First-principles data

Compound  Space group  System  Functional  Volume [Å³ per atom]
Pb3ZrTi2O9  P4mm, no. 99  (100)-plane biaxial strain: +1.2%  PBE  14.7
Ta2Nb2VMoN6  P-6, no. 174  ε_[0001] = +1%, uniaxial  r2SCAN  11.1
In2CTe  R3m, no. 160  ε_[0001] = +0.75%, uniaxial  SevenNet-l3i5 (machine-learned potential)  25.3
Zn3Ga  Immm, no. 71  (001)-plane biaxial strain: -1%  MACE-MPA-0 (machine-learned potential)  16.2
WMnP2Br2  P-6m2, no. 187  -  rev-vdW-DF2  23.4
AuZn2SbO4  P2/m, no. 10  -  MACE-MPA-0 (machine-learned potential)  14.6
MgCdZnO3  P3m1  -2% biaxial strain in the (0001) plane  PET-OMat-S (machine-learned potential)  10.8
ordered BiIn0.5Ga0.5O3  P-6m2, no. 187  -  PET-MAD-S 1.6 (machine-learned potential)  14.3
ScAlN2  R-3m  R-3m order with 25% unlike pairs  PBEsol  9.7
ordered Na0.5Li0.5Cl0.5I0.5  P4/mmm, no. 123  -  PBE  26.1
Ta4WHfC6  P3m1, no. 156  -  PBE  11.3
SnSi5Ge6  Pmm2  -1% uniaxial strain along [100]  PBEsol  22.1